TlFeO4C [P2/c, #13] by r2SCAN+U → maximum magnetic moment on an individual atom 3.93 μ_B, saturation magnetisation μ_0M_s 0.00 T, min(E_non-FM) − E_FM -175 meV per magnetic atom
lithium oxide (Li3O2) [P6_3/mmc, #194] by DFT-r2SCAN (remark: the magnetic order is undecided) → maximum magnetic moment on an individual atom 0.46 μ_B, saturation magnetisation μ_0M_s 0.25 T, abs(P(E_F)) 100 %, min(E_non-FM) − E_FM 3 meV per magnetic atom